Compound	Space group	Functional	Result
NiGa3	P-3m1	DFT-r2SCAN	volume 15.9 Å³/atom
Cs$_{2}$PoO$_{3}$	P$\bar{3}$	DFT-r2SCAN	density 5.36 g/cm³; energy above competing phases -69 meV/atom; cohesive energy 3.43 eV/atom
Sr$_{2}$GaPaO$_{6}$	P2$_{1}$/c	DFT-r2SCAN	formation energy -3.18 eV/atom
NbSiO$_{4}$	I4$_{1}$/amd	DFT-PBE	volume 10.9 Å³/atom
YbHgSn	P6$_{3}$mc	DFT-r2SCAN	volume 25.7 Å³/atom
YCoGe2	Cmcm	DFT-r2SCAN	volume 17.5 Å³/atom
Li$_{3}$VTe$_{2}$O$_{9}$	P$\bar{1}$	r2SCAN+U	volume 12.5 Å³/atom
Sc$_{2}$Zr$_{3}$AgSb$_{3}$	P6$_{3}$/mcm	DFT-PBE	largest atomic moment 0.24 μB; magnetisation 0.00 T; size of the spin polarisation at Fermi level 0.0 %; lead of parallel spins over the best other order -3 meV per magnetic atom
CoBO$_{3}$	R$\bar{3}$c	r2SCAN+U	density 4.99 g/cm³
LiCoGe	P4/nmm	DFT-PBE	formation energy -0.31 eV/atom
GdIrSi	Pnma	DFT-r2SCAN	formation energy -1.06 eV/atom
Pd$_{4}$Au$_{3}$Hg	Im$\bar{3}$m	DFT-r2SCAN	density 15.25 g/cm³; energy above competing phases -17 meV/atom; cohesive energy 3.55 eV/atom; states at Fermi level 0.23 per eV per atom